* Mg5ZnSc3As6 (space group R3): HISS (remark: doubtful: it includes the strain energy of another functional's geometry) energy relative to the composition-weighted average of Mg₂ScAs₂ and Zn₂ScAs₂ in their P3̄m1 forms -4.594 meV per atom
* MgZnScAs₂ (space group #156): SG4 (remark: doubtful: it includes the strain energy of another functional's geometry) energy relative to the composition-weighted average of Mg₂ScAs₂ and Zn₂ScAs₂ in their P3̄m1 forms -3.647 meV per atom